Simulation summary

Task: estimate the SevenNet-l3i5 (machine-learned potential) result for the (110) surface of Rb2MgCdF6 (Fm-3m) (11.9 Å film).
Answer: surface energy σ 0.71 J m⁻²

Q: What does hybrid DFT (HSE06) give for MgAlGaTe4 (C2, #5)?
A: The effective mass of electrons is 0.47 m_0.

Task: estimate the PET-OMat-S (machine-learned potential) result for neutral Si on the Ta site (site 2 of 2) in Ta2TiSi3C6 (P3m1, #156) (36-atom cell, from the pure elements).
Answer: E_form -0.06 eV

Q: What does rev-vdW-DF2 give for η2-AlCu (C2/m, #12)?
A: The average DOS within approximately ±0.4 eV of the Fermi level is 0.205 states/eV per atom.

Q: What does HISS+SOC give for a film with its surfaces parallel to the (110) planes of Zr4NbPd3 (about 7 Å thick, with Pt for the outermost Pd)?
A: The average DOS within approximately ±0.2 eV of the Fermi level is 0.914 states/eV per atom.

Q: What does DFT-PBEsol give for MgCu2SiSSe3 (Cm) (remark: without LO-TO splitting)?
A: The highest phonon wavenumber at q = 0 (without LO–TO splitting) is 458 cm-1.

Task: estimate the hybrid DFT (HSE06) result for Zr4Nb2C3N3 (C2/m).
Answer: average DOS within approximately ±0.4 eV of the Fermi level 0.210 states/eV per atom

Q: What does HISS give for a (001)-oriented surface of tolovkite (IrSbS) (15.1 Å film)?
A: The ionization energy is 5.60 eV.

Task: estimate the rev-vdW-DF2 result for Br substituting for Se (site 3 of 5) in HfZr2SSe5 (P3m1) (1 in 20).
Answer: ΔE_sub -0.27 eV

Task: estimate the rev-vdW-DF2 result for the (110) ZrPdAg surface (I4mm, #107) (9.8 Å film).
Answer: work function 4.46 eV

Q: What does hybrid DFT (HSE06) give for an Al dopant on a Ge site (site 1 of 6) in SnGe11 (P-4m2, #115) (1 in 44)?
A: The theoretical largest gap near E_F is 0.261 eV and the theoretical HOMO-LUMO gap is 0.000 eV.

Task: estimate the rMS-RPBEl result for the (110) ZrBi surface (P4/nmm, #129) (11.2 Å film).
Answer: average DOS within approximately ±0.2 eV of the Fermi level 0.539 states/eV per atom

Q: What does r²SCAN+D3(BJ) give for a Zn dopant on a Bi site (next to 3 Bi) in sulphotsumoite (Bi3Te2S) (5.56% Zn)?
A: The lattice constant a is 4.292 angstrom, the unit-cell parameter c is 24.00 angstrom, the average of the 3 shortest interatomic distances from the doping site is 2.698 angstrom and the ΔV_atom/V_atom is -0.864 %.

Q: What does HISS+SOC give for the (100) AgIn2AsSe2 surface (I-4m2, #119) (8.5 Å film)?
A: The ionization energy is 5.28 eV.

Task: estimate the DFT-PBEsol result for a film with its surfaces parallel to the (100) planes of dicobalt germanide (Co2Ge) (about 7 Å thick, with Ni for the outermost Co).
Answer: average DOS within approximately ±0.2 eV of the Fermi level 1.243 states/eV per atom, spin polarization around the Fermi energy -52.46 % and maximum local spin moment 1.290 μB

Task: estimate the DFT-PBEsol result for Ni substituting for Mn in VMnFeGa (F-43m) (1 in 8).
Answer: lattice constant a 5.679 angstrom, average of the 8 shortest interatomic distances from the doping site 2.480 angstrom and ΔV_atom/V_atom -0.302 %